First-principles data

[GGA-PBE] rhombohedral BaTiO3 (space group R3m), -1% biaxial strain in the (0001) plane: theoretical band gap = 2.51 eV; vs lab value: unstrained BaTiO3 (tetragonal, P4mm): band gap 3.2 eV
[PBE+D3] GeSi2N4 (space group Imma, no. 74): theoretical band gap = 1.83 eV